DFT results

Calculations on Pt7Ni5 (space group Pmm2, orthorhombic) with r²SCAN yield a volume per atom of 14 Å³/atom.
Calculations on CoMn (space group Imma, orthorhombic) with r²SCAN yield an average manganese spin moment with its induced spin polarisation included of 3.58 μB and an average cobalt spin moment with its induced spin polarisation included of 1.68 μB.
With r²SCAN, we obtain for ReAc2O5 (space group I4/m, tetragonal) a density-of-states mass of conduction electrons of 10 mₑ, an electron effective density of states (Nc) at 300 K of 8.5e+20 per cm³, an energy separation between the two lowest conduction bands of 0.42 eV, a hole effective mass m_h* of 4.2 mₑ, a hole density-of-states effective mass of 14 mₑ and an effective density of states in the valence band at 300 K of 1.3e+21 per cm³.
Calculations on Cr3VHf2 (space group R-3m, rhombohedral) with r²SCAN yield an Im ε_inter at ħω = 3 eV of 19 and an Im ε_inter at ħω = 5 eV of 8.0.
With r²SCAN, we obtain for K2CN2 (space group C2/m, monoclinic) a K-site V_zz of 1.38 ×10²¹ V/m², a (V_xx − V_yy)/V_zz at the K site of 0.45, a K quadrupolar coupling magnitude of 2.01 MHz, a highest nuclear quadrupole resonance frequency of potassium of 1.04 MHz, a C-site V_zz of -3.87 ×10²¹ V/m² and a (V_xx − V_yy)/V_zz at the C site of 0.02.
With HSE, we obtain for Rb2AgC2O6 (space group C2/m, monoclinic) a calculated VBM–CBM gap of 1.8 eV.
With r²SCAN, we obtain for Cr4Rh4Pt5 (space group I4/m) a net spin moment of 0.0 μB/atom.
With r2SCAN+rVV10, we obtain for In3Tl4NaBr8 (space group R-3m, rhombohedral) an average QTAIM atomic volume of Na of 10.7 Å3, an average QTAIM atomic volume of Tl of 32.9 Å3, an average QTAIM atomic volume of In of 30.8 Å3 and an average QTAIM atomic volume of Br of 39.7 Å3.
Calculations on ScZr6Zn2 (space group C2/m) with r²SCAN yield a calculated VBM–CBM gap of 0.0 eV.
Calculations on RuAgCl4 (space group P-1, triclinic) with r2SCAN+rVV10 yield a ΔE_f of -0.8 eV per atom.
With r²SCAN, we obtain for SnNbTi (space group P63/mmc, hexagonal) an Im ε_inter at ħω = 0.5 eV of 38, an Im ε_inter at ħω = 0.75 eV of 37, an Im ε_inter at ħω = 1 eV of 36, an Im ε_inter at ħω = 1.25 eV of 31, an Im ε_inter at ħω = 1.5 eV of 29 and an Im ε_inter at ħω = 2 eV of 22.
With r²SCAN, we obtain for LiNiN (space group Pmc21) a net spin moment of 0.0 μB/atom.
Calculations on Ba5PI5 (space group C2/m, monoclinic) with r2SCAN+rVV10 yield an elastic constant C44 of 5.2 GPa, an elastic constant C55 of 17.9 GPa, an elastic constant C66 of 5.8 GPa, an elastic constant C15 of -10.3 GPa, an elastic constant C25 of 0.1 GPa and an elastic constant C35 of 8.6 GPa.
Calculations on CrZrP (space group P4/nmm, tetragonal) with r²SCAN yield a perceptual lightness L* of 77, a colour parameter a* of -2, a CIELAB b* of 2 and a CIE 1976 a,b chroma of 3.
Calculations on Al4RhMg (space group Pmma, orthorhombic) with r²SCAN yield a Mg-site V_zz of -1.75 ×10²¹ V/m², a (V_xx − V_yy)/V_zz at the Mg site of 0.45, a Mg quadrupolar coupling magnitude of 8.40 MHz, a highest nuclear quadrupole resonance frequency of magnesium of 2.43 MHz, a Rh-site V_zz of 2.31 ×10²¹ V/m² and a (V_xx − V_yy)/V_zz at the Rh site of 0.51.
Calculations on GaSm4SbS9 (space group Aea2, orthorhombic) with r²SCAN yield an average Sm Bader charge of 1.97 e, an average Ga Bader charge of 1.34 e, an average Sb Bader charge of 1.22 e and an average S Bader charge of -1.16 e.